DFT results

crystal & symmetry & method & result \\
\hline
B₄P₃Sb & Amm2, No. 38 & DFT-PBEsol & polycrystalline transverse sound velocity 5.630 km/s; Debye temperature from elastic constants 782.5 K \\
LiYbTe₂ & R3̄m, No. 166 & DFT-HSE06 & electron band mass 0.36 m_e \\